{"compound": "AgGaGe5", "space_group": "P4/mmm", "method": "HSE06", "computed band gap [eV]": 0.00}
{"compound": "Ag4SnSb", "space_group": "P4mm, No. 99", "method": "HSE06", "density of states within about 0.2 eV of the Fermi level [states/eV per atom]": 0.252}